Computed values

Si(111), with one H on each top Si atom, etch step (*Si)SiF3 + H2O(g) → *SiH + SiF3(OH)(g) (H2O breaking the last Si-Si back bond), 1.15 nm² cell by rev-vdW-DF2//r²SCAN+rVV10 (remark: r2SCAN+rVV10 missed its lab check on barriers) => intrinsic activation energy (relative to the adsorbed reactant) 1.48 eV, TS energy relative to separated reactants 1.30 eV, reverse activation barrier relative to the adsorbed products 2.26 eV, effective barrier including desorption, defined as the largest rise from any state to a later state 1.48 eV
hydrogenated amorphous silicon carbonitride (SiCN:H) with 21% H (modelled as Si46N32C26H28), reaction Si-C + NH3 → Si-NH2 + H-C of one molecule with one Si-C bond, at the bond with the lowest transition state found by r²SCAN+rVV10 (remark: barely checked against measurements; the glass is a bond-switching model; this glass's gap and easiest reactions may be those of defects; probably about 0.2 eV too low, to judge by coupled cluster on molecules) => E_act with respect to the molecule's most favorable state next to the bond 0.60 eV
amorphous WO3 with an OH density of 4.1 nm⁻², as a model of native W oxide, reaction O-H* + MoOCl4 → O-MoCl4(OH)*, in-plane cell area 1.46 nm² by optB88-vdW//r²SCAN+rVV10 (remark: r2SCAN+rVV10 missed its lab check on barriers; one patch of a glass that a learned potential made; other bonds change too; the saddle may be that of another motion) => E_a from the adsorbed state 0.93 eV, TS energy relative to separated reactants -0.09 eV
silanol-terminated SiO2(101) in the α-cristobalite structure, α_OH = 4.9 OH/nm² (single silanols only), reaction O-H* + Si(OEt)4 → O-Si(OEt)3* + EtOH (first ligand exchange), in-plane supercell area 1.63 nm² by r²SCAN+rVV10 (remark: this method missed its lab check on barriers) => activation barrier from the adsorbed state 1.29 eV, transition state energy with respect to the isolated reactants -0.02 eV, E_a,rev (from adsorbed products) 1.42 eV
amorphous HfO2 film surface with an areal OH density of 6.7/nm², reaction O-H* + RuCpEt(CO)2 → O-RuEt(CO)2* + CpH (RuCpEt(CO)2 = dicarbonyl(cyclopentadienyl)(ethyl)ruthenium), in-plane cell area 1.19 nm² by optB88-vdW//r²SCAN+rVV10 (remark: r2SCAN+rVV10 missed its lab check on barriers; a higher saddle may lie on the way; one patch of a glass that a learned potential made) => E_a from the adsorbed state 1.40 eV, TS energy relative to separated reactants 0.25 eV
otherwise clean Si0.5Ge0.5(001)-(2×1) coherently strained to Si (−2.0% strain), reaction H* + H* → H2(g) (recombinative desorption) at the two atoms of one dimer (Si-H and Si-H), in-plane supercell area 2.36 nm² by RPBE//r²SCAN+rVV10 (remark: r2SCAN+rVV10 missed its lab check on barriers; one random arrangement of the alloy) => activation energy barrier (E_a) 2.30 eV, E_a,rev (from adsorbed products) 0.74 eV
hydrogen-covered AlN(0001), reaction GaCl3(g) + H* → GaCl2* + HCl(g) (exchange with a surface group; the molecule's Cl atom bonds to the surface group's H atom, and the rest of the molecule stays on the surface) at a surface Al atom, H-covered to 0.75 monolayer, 1.00 nm² periodic surface cell by r²SCAN+rVV10 (remark: not checked against measurements) => activation barrier from the adsorbed state 1.63 eV, transition state energy with respect to the isolated reactants -0.54 eV
bare Ru(0001) facet, reaction SiH2Cl* → SiH2* + Cl* (further dissociation; following SiH2Cl2 → SiH2Cl* + Cl*; the grafted Si is bonded to three Ru of the surface), in-plane supercell area 1.01 nm² by r²SCAN+rVV10 (remark: not checked against measurements; a ligand had already left the adsorbed group, unlike in the equation; the starting fragment isn't quite the equation's) => activation energy barrier (E_a) 0.25 eV, reverse reaction barrier 0.58 eV
clean AlAs(110), reaction Sb (adatom) + As (top layer) → Sb (top layer) + As (adatom) (an adatom's exchange into the top layer), 1.36 nm² cell by RPBE//r²SCAN+rVV10 (remark: not checked against measurements; a lower path may exist) => activation energy barrier (E_a) 1.34 eV, reverse reaction barrier 0.80 eV
amorphous Al2O3 with 7.2 OH per nm², reaction C3H9Si* + H2 → C3H10Si + H* at a full inhibitor layer of (dimethylamino)trimethylsilane (bound by SiMe3(NMe2) + H* → SiC3H9* + C2H7N; 2.7 per nm²), 1.11 nm² cell by ωB97M-V//r²SCAN+rVV10 (remark: r2SCAN+rVV10 missed its lab check on layers' densities and losses; one patch of a glass that a learned potential made; the slab has a lower form) => E_a from the adsorbed state 2.43 eV, TS energy relative to separated reactants 2.31 eV, energy change of reaction from isolated reactants to adsorbed products 1.07 eV, overall reaction energy, separated reactants to separated products 1.66 eV, reaction energy including product desorption, relative to the separated reactants, with the surface annealed 1.51 eV, energy of desorption of the volatile product 0.60 eV
clean Si(001)-2×1, with one P atom in the nearest like top site that isn't bonded to the site, reaction SiH3CH3(g) → SiH2CH3* + H* (dissociative adsorption) at the two atoms of one dimer (bare Si and bare Si), 2.36 nm² cell by r²SCAN+rVV10 (remark: this method missed its lab check on barriers) => activation barrier from the adsorbed state 0.33 eV, transition state energy with respect to the isolated reactants -0.29 eV, reverse reaction barrier 2.10 eV, E_a,overall (largest energy increase from any state to a later one) 0.33 eV
β-Si3N4(0001) with 6.0 NH2 and 6.0 NH per nm², etch step (*N)2(*NH)Ge(NH2) + HF(g) + H2O(g) → (*N)2(*NH)GeF + H2O(g) + NH3(g) (HF replacing NH2, with H2O as the proton's relay; Ge in place of the reacting Si atom), 1.50 nm² cell by HSE06-D3(BJ)//r²SCAN+rVV10 with a CCSD(T) cluster correction (remark: r2SCAN+rVV10 missed its lab check on barriers) => energy barrier from the adsorbed reactants to the transition state 0.92 eV, barrier height relative to the separated reactants -0.26 eV, E_a,rev (from adsorbed products) 0.97 eV, overall reaction barrier, taken as the greatest climb from any state to a later one on the energy profile including desorption 0.92 eV